DFT results

Within DFT (PBEsol), Ba2Sb2O5 in P2_1/c is found to have a volume of 17.4 Å³ per atom.